Calculated properties

| Compound | Case | Functional | Remark | Result |
|---|---|---|---|---|
| CH3C(O)CC(CH3)O* dissociation to CH3CCC(CH3)O* + O* on the CoSi2(110) surface exposing both Co and Si | - | harmonic transition-state theory on r2SCAN+rVV10//rev-vdW-DF2 | the same calculation in rev-vdW-DF2 missed its lab check on barriers; the surface itself rearranges | log10 of the forward rate coefficient in s⁻¹ at 200 °C 7.8; log10 of the forward rate coefficient in s⁻¹ at 300 °C 8.8; log10 of the forward rate coefficient in s⁻¹ at 400 °C 9.5 |
| reaction Mo((CH3)3CN)2(N(CH3)2)2* → Mo((CH3)3CN)2(CH3NCH2)(N(CH3)2)* + H* on Mo(110) precovered with 2.3 (CH3)3CN per nm² | surface cell area 1.75 nm² | harmonic transition-state theory on RPBE//rev-vdW-DF2 | may be too fast, as any rise to the separated fragments isn't counted; the reactant is unbound in this method, so this means little | log10 of the forward rate coefficient in s⁻¹ at 200 °C 3.1; log10 of the forward rate coefficient in s⁻¹ at 300 °C 4.8; log10 of the forward rate coefficient in s⁻¹ at 400 °C 5.9 |
| elementary step CH3CH2CHC* + * → CH3CHCHC* + H* on Ir(100) | - | harmonic transition-state theory on r2SCAN+rVV10//rev-vdW-DF2 | the same calculation in rev-vdW-DF2 missed its lab check on barriers | log10 of the forward rate coefficient in s⁻¹ at 200 °C 7.5; log10 of the forward rate coefficient in s⁻¹ at 300 °C 8.3; log10 of the forward rate coefficient in s⁻¹ at 400 °C 9.0; log10 of the reverse rate constant in s⁻¹ at 300 °C, per site at unit coverages 3.3 |
| elementary step SiCl4* → SiCl3* + Cl* on δ-phase Ni2Si(100) in the b < a < c axis setting (Ni termination) with O pre-adsorbed at 7.6 per nm² | surface cell area 1.05 nm² | harmonic transition-state theory on RPBE//rev-vdW-DF2 | the surface itself rearranges; the layer rearranges into a lower form than its reference; the layer has a lower arrangement that the search missed; counts from the reactant's rearranged layer; may include a further rebuilding of the surface; the reactant is unbound in this method, so this means little | log10 of the forward rate coefficient in s⁻¹ at 200 °C 3.3; log10 of the forward rate coefficient in s⁻¹ at 300 °C 4.8; log10 of the forward rate coefficient in s⁻¹ at 400 °C 5.9 |
| the reaction CH3CH2CH2C* → CH3CH2CHC* + H* on Al-terminated Ni2Al3(10-11) | - | harmonic transition-state theory on RPBE//rev-vdW-DF2 | - | log10 of the forward rate coefficient in s⁻¹ at 200 °C 1.8; log10 of the forward rate coefficient in s⁻¹ at 300 °C 3.8; log10 of the forward rate coefficient in s⁻¹ at 400 °C 5.2; log10 of the reverse rate constant in s⁻¹ at 300 °C, per site at unit coverages 5.9 |
| loss of one H atom from adsorbed HCOOH to the Ru(0001) surface, leaving COOH* and H*, at a CH3 precoverage of 5.9 per nm² | surface cell area 1.02 nm² | harmonic transition-state theory on optB88-vdW//rev-vdW-DF2 | the same calculation in rev-vdW-DF2 missed its lab check on clean surfaces' barriers | log10 of the forward rate coefficient in s⁻¹ at 200 °C 8.2; log10 of the forward rate coefficient in s⁻¹ at 300 °C 8.9; log10 of the forward rate coefficient in s⁻¹ at 400 °C 9.4; log10 of the reverse rate constant in s⁻¹ at 300 °C, per site at unit coverages 1.6 |
| WOCl4* dissociation to WOCl3* + Cl* on the (112) face of Si-terminated tetragonal WSi2 carrying 4.8 CH3 per nm² | surface cell area 1.24 nm² | harmonic transition-state theory on rev-vdW-DF2 | this method missed its lab check on clean surfaces' barriers; includes a transfer of charge that depends on the cell, and is probably overstated; the surface itself rearranges; the layer rearranges into a higher form than its reference, and a lower one may exist; DFT didn't follow the whole path; may be too fast, as any rise to the separated fragments isn't counted | log10 of the forward rate coefficient in s⁻¹ at 200 °C -4.3; log10 of the forward rate coefficient in s⁻¹ at 300 °C -1.5; log10 of the forward rate coefficient in s⁻¹ at 400 °C 0.4 |
| the reaction Hf(NH)Cl3* + H* → Hf(NH)Cl2* + HCl* on Hf/N-terminated HfN(100) | - | harmonic transition-state theory on rev-vdW-DF2 | this method missed its lab check on barriers; freeing the products takes more than this barrier; the path's real top is probably higher; only an estimate, as no saddle converged; a reactant or product has no intact minimum | common logarithm of the rate constant of the forward reaction in s⁻¹ per site, at 200 °C and unit coverages -18.5; common logarithm of the rate constant of the forward reaction in s⁻¹ per site, at 300 °C and unit coverages -12.7; common logarithm of the rate constant of the forward reaction in s⁻¹ per site, at 400 °C and unit coverages -8.7 |
| elementary step MoCl4* → MoCl3* + Cl* on the Si termination of tetragonal MoSi2(112) at 5.6 nm⁻² I precoverage | surface cell area 1.24 nm² | harmonic transition-state theory on RPBE//rev-vdW-DF2 | the surface itself rearranges; the layer rearranges into a higher form than its reference, and a lower one may exist; the barrier may be too high, as the path starts above the reactants' lowest state; the saddle has no imaginary mode on a rigid slab; the search may have missed a lower arrangement of the layer; may be too fast, as any rise to the separated fragments isn't counted; the reactant is unbound in this method, so this means little | log10 of the forward rate coefficient in s⁻¹ at 200 °C 2.2; log10 of the forward rate coefficient in s⁻¹ at 300 °C 3.9; log10 of the forward rate coefficient in s⁻¹ at 400 °C 5.1 |
| elementary step CHCCHCHCHC* → CHCHCHC* + CHC* over (Ni,Si)-terminated NiSi(010) indexed with b < a < c | - | harmonic transition-state theory on RPBE//rev-vdW-DF2 | the surface itself rearranges; a much lower path may exist | log10 of the forward rate coefficient in s⁻¹ at 200 °C -6.1; log10 of the forward rate coefficient in s⁻¹ at 300 °C -2.7; log10 of the forward rate coefficient in s⁻¹ at 400 °C -0.3; log10 of the reverse rate constant in s⁻¹ at 300 °C, per site at unit coverages 2.0 |
| the reaction CC(O)CC(CF3)O* → CCCC(CF3)O* + O* on Al/Cu-terminated θ-CuAl2(101) | - | harmonic transition-state theory on optB88-vdW//rev-vdW-DF2 | the same calculation in rev-vdW-DF2 missed its lab check on barriers; the surface itself rearranges | log10 of the forward rate coefficient in s⁻¹ at 200 °C 3.6; log10 of the forward rate coefficient in s⁻¹ at 300 °C 5.3; log10 of the forward rate coefficient in s⁻¹ at 400 °C 6.6; log10 of the reverse rate constant in s⁻¹ at 300 °C, per site at unit coverages -3.4 |
| reaction Ru(acac)* → Ru* + acac* on Al/Ru-terminated RuAl(110) | acac: acetylacetonate | harmonic transition-state theory on r2SCAN+rVV10//rev-vdW-DF2 | the same calculation in rev-vdW-DF2 missed its lab check on barriers; the slab's lower magnetic state isn't used | log10 of the forward rate coefficient in s⁻¹ at 200 °C 6.2; log10 of the forward rate coefficient in s⁻¹ at 300 °C 7.3; log10 of the forward rate coefficient in s⁻¹ at 400 °C 8.0; log10 of the reverse rate constant in s⁻¹ at 300 °C, per site at unit coverages 7.4 |
| the reaction SiI2CH3* → CH3* + SiI2* on Si/Ti-terminated C54-TiSi2(131) (axes a < b < c) | - | harmonic transition-state theory on RPBE//rev-vdW-DF2 | only an estimate, as no saddle converged | log10 of the forward rate coefficient in s⁻¹ at 200 °C -0.8; log10 of the forward rate coefficient in s⁻¹ at 300 °C 1.7; log10 of the forward rate coefficient in s⁻¹ at 400 °C 3.4; log10 of the reverse rate constant in s⁻¹ at 300 °C, per site at unit coverages 7.7 |
| reaction H2* → 2 H* on Si-terminated PtSi(011) (axes b < a < c) precovered with 5.1 H per nm² | surface cell area 1.58 nm² | harmonic transition-state theory on r2SCAN+rVV10//rev-vdW-DF2 | the same calculation in rev-vdW-DF2 missed its lab check on clean surfaces' barriers | log10 of the forward rate coefficient in s⁻¹ at 200 °C 3.7; log10 of the forward rate coefficient in s⁻¹ at 300 °C 4.8; log10 of the forward rate coefficient in s⁻¹ at 400 °C 5.5; log10 of the reverse rate constant in s⁻¹ at 300 °C, per site at unit coverages 8.1; log10 of the reactive sticking coefficient at 300 °C, neglecting site blocking by the layer -7.0 |
| reaction TaH2(NH2)Cp2* → TaH2Cp2* + NH2* on N-terminated ε-TaN(10-11) | - | harmonic transition-state theory on optB88-vdW//rev-vdW-DF2 | the same calculation in rev-vdW-DF2 missed its lab check on barriers; the barrier may be too low, as DFT didn't follow the whole path | log10 of the forward rate coefficient in s⁻¹ at 200 °C 2.8; log10 of the forward rate coefficient in s⁻¹ at 300 °C 4.7; log10 of the forward rate coefficient in s⁻¹ at 400 °C 6.1 |
| the reaction Zr(CH3O)* → Zr* + CH3O* on Al-terminated D023-ZrAl3(110) | - | harmonic transition-state theory on r2SCAN+rVV10//rev-vdW-DF2 | the same calculation in rev-vdW-DF2 missed its lab check on barriers | log10 of the forward rate coefficient in s⁻¹ at 200 °C -3.9; log10 of the forward rate coefficient in s⁻¹ at 300 °C -1.1; log10 of the forward rate coefficient in s⁻¹ at 400 °C 0.8; log10 of the reverse rate constant in s⁻¹ at 300 °C, per site at unit coverages 3.7 |